Simulation summary

formula  space group  case  functional  remark  result
Si(110) slab with one H adsorbed on each Si atom of the top layer  -  reaction BuSH → SBu* + H* (by S-H scission, opening one of the surface's Si-Si bonds; BuSH = butanethiol), 1.25 nm² cell  rev-vdW-DF2//r2SCAN+rVV10  not checked against measurements  reaction energy with the products still adsorbed, referenced to the separated reactants -0.25 eV
fluorinated β-Ga2O3(010), with 11.6 F per nm²  -  ligand transfer F* + SiCl4 → Cl* + SiFCl3, which hands Cl to a top Ga atom (originally bonded to 3 F and 2 O; already with 2 Cl in place of as many F), 1.37 nm² cell  ωB97M-V//r2SCAN+rVV10  not checked against measurements; other bonds change too; the surface is metastable, as it has a lower form  overall reaction energy, separated reactants to separated products -0.42 eV; final-state energy before desorption, relative to the separated reactants -0.82 eV; ΔE_des of the gaseous product 0.41 eV
tetragonal ZrO2 in P42/nmc with Al at 12.5% and Ge at 6.25% of the cation sites and O vacancies at 3.12% of the O sites for charge neutrality  -  stress-free, one quasi-random Zr26Al4Ge2O62 cell  HSE  not checked against measurements; the tetragonal cell is distorted, and is tetragonal only on average  theoretical bandgap (counting any defect levels) 5.45 eV
polar orthorhombic (Pca21) ZrO2 with La on 3.12% of the cation sites and Cl on 1.56% of the anion sites  -  stress-free, one quasi-random Zr31LaO63Cl cell  r2SCAN+rVV10  not checked against measurements  a-axis lattice constant 5.303 Å; lattice parameter b 5.099 Å; unit-cell parameter c 5.113 Å
CH3C(C)CCH2* + O* -> CH3C(C)CCH* + OH* on Ru (0001)  -  -  harmonic transition-state theory on optB88-vdW//rev-vdW-DF2  the same calculation in rev-vdW-DF2 missed its lab check on barriers  200 °C forward rate constant per site at unit coverages, log10(k/s⁻¹) -2.2; 300 °C forward rate constant per site at unit coverages, log10(k/s⁻¹) 0.6; 400 °C forward rate constant per site at unit coverages, log10(k/s⁻¹) 2.5; log₁₀(k_−1/s⁻¹), reverse step, per site with θ = 1 for each reacting adsorbate, T = 300 °C 4.0
Si36F8O68 model of FSG (SiOF) containing 7 atom % F  -  reaction Si-O + H2 → Si-H + H-O of one molecule with one Si-O bond, at one 1.62 Å bond picked as typical, with the attacked Si bonded to 4 O, and the leaving O to 2 Si at an angle of 150° to the bond  PBE0-D3(BJ) on r2SCAN+rVV10 geometries  the same calculation in r2SCAN+rVV10 missed its lab check on reaction energies; the glass is a bond-switching model  reaction energy relative to the gas-phase molecule and the pristine glass (negative = exothermic) 1.16 eV
hydroxylated hexagonal La2O3(0001) (10.0 OH/nm²)  -  surface O atom (bonded to H and 2 La, and to Hf of the adsorbate; level with the adsorbate-free surface's top heavy atom) beside the adsorbed product of the step O-H* + O-Hf(NMe2)3* → (O)2Hf(NMe2)2* + HNMe2 (earlier: Hf(NMe2)4 binds at O-H and loses NMe2 as HNMe2), coverage 0.83 per nm²  HSE06 ΔSCF on r2SCAN+rVV10 geometries  its lab check passed, but had no case like this; one of several forms of this termination; the surface is metastable, as it has a lower form; the product may have lower forms; a little less sure, as it converged slowly  BE(O 1s) relative to E_vac of the surface prior to adsorption (single-line experimental calibration) 534.85 eV
hydroxylated monoclinic ZrO2(-111), with 4.5 bridging OH per nm²  -  surface O atom (bonded to Zr, and to Zr of the adsorbate; accepting an H bond from O; 0.4 Å above the adsorbate-free surface's top heavy atom) beside the adsorbed product of the step O-Zr(NMe2)3* + O3 → O-Zr(NMe2)2(NMeCH2-OOOH)* (earlier: Zr(NMe2)4 binds at O-H and loses NMe2 as HNMe2), coverage 0.75 per nm²  r2SCAN+rVV10  the product may have lower forms  O–Zr bond length 2.09 Å; substrate–adsorbate bond distance d(O–Zr) 1.91 Å; H···acceptor distance of the hydrogen bond accepted from O 2.02 Å
B2 RuAl  Pm-3m  Zr on Ru's site  GGA-PBEsol  not checked against measurements  relaxation volume 10.1 Å³; slope of the defect formation energy versus biaxial strain in the (001) plane (tensile positive) -146 meV/%; ∂E_form/∂ε for [100] uniaxial loading with free lateral relaxation, tensile strain positive -49 meV/%
zinc-blende SiC (3C, F-43m) containing 4.5×10²⁰ As atoms/cm³ in place of 0.926% of the Si atoms  -  periodic array of neutral dopants, at the undoped r2SCAN lattice, no spin-orbit coupling  r²SCAN  the same calculation in HSE06 missed its lab check  theoretical change in the gap between the host-like VBM and CBM on doping -0.009 eV
a-InZnO (In:Zn = 5:1)  -  In atom (with a share of the trapped electrons; neighbours O at 2.19, 2.24, 2.27, 2.29 and 2.40 Å; nearest metal In at 2.99 Å; 2.01 Å from the defect) at an O vacancy (charge 0; the missing O was bonded to 4 In; nearest metals In at 1.8 Å, In at 2.0 Å, In at 2.8 Å, In at 2.8 Å and In at 3.7 Å)  r²SCAN  such values missed their lab check, which had only other elements; a learned potential made the glass; the structure isn't a minimum in HSE06; it may ionize in a larger cell; includes a lasting rearrangement of the glass  ¹¹⁵In quadrupolar coupling constant C_Q -193 MHz; electric field gradient asymmetry parameter 0.45
a-InGaO (In:Ga = 1:2)  -  Ga atom (neighbours O at 1.85, 1.87 and 1.89 Å; nearest metal In at 2.91 Å; 1.8 Å from the defect) with the most spin in its sphere at an O vacancy (charge +1; the missing O was bonded to 1 In and 2 Ga; nearest metals Ga at 1.8 Å, Ga at 2.0 Å, In at 2.3 Å, In at 3.3 Å and Ga at 3.5 Å)  HSE06 on r2SCAN geometries  a learned potential made the glass; it may ionize in a larger cell; this form is never the stable one in HSE06  site-projected s spin magnetisation (PAW sphere) 0.131 electrons; p spin population ρp inside the atom's PAW sphere 0.098 electrons; d contribution to the atomic spin moment inside the PAW sphere 0.003 electrons
α-cristobalite SiO2(101) surface with 4.9 single silanol groups per nm²  -  C atom (in C6H16MoN3; bonded to 3 H and C; one of 3 alike) of the adsorbed product of the step O-Mo(NtBu)2(NMe2)* → O-Mo(NtBu)(NMe2)(NH)* + Me2C=CH2 (earlier: Mo(NtBu)2(NMe2)2 binds at O-H and loses NMe2 as HNMe2), coverage 0.61 per nm²  HSE06 ΔSCF on r2SCAN+rVV10 geometries  its lab check passed, but had no case like this; the product may have lower forms  BE(C 1s) relative to E_vac of the surface prior to adsorption (single-line experimental calibration) 290.36 eV
undercoordinated C atom with three Si neighbours near the interface of 4H-SiC/SiO2 on the polar faces of the 4H-SiC  -  0.9 Å into the 4H-SiC from interface 2, the C face, (000-1), of 4H-SiC against SiO2  HSE  one site in one model; this method failed its lab check  position of the 0/-1 charge transition level relative to the valence-band maximum of 4H-SiC 1.86 eV
4H-SiC  -  gallium incorporated on the silicon sublattice, 4H polytype, hexagonal (h) Si site, charge -1, no free-carrier scattering, 1e20 defects/cm³, averaged over directions  PBEsol (partly with r2SCAN force constants) + T-matrix and Boltzmann transport  the same calculation in r2SCAN missed its lab check on dopants that give free carriers; the defect's scattering is probably a little low; from a small supercell, whose images affect the defect strongly  loss of lattice thermal conductivity (LTC) at 300 K 52 %; extra thermal resistivity at T = 300 K 2.6 m K/kW
non-polar orthorhombic (Pbcn) Hf0.5Zr0.5O2 with Ti on 6.25% of the cation sites  -  clamped to the polar phase's (001) plane at 0% biaxial strain, in its own lowest orientation, one quasi-random Hf15Zr15Ti2O64 cell  r2SCAN+rVV10  -  cell volume per cation 36.72 Å³; mean biaxial stress (tension positive) 5.4 GPa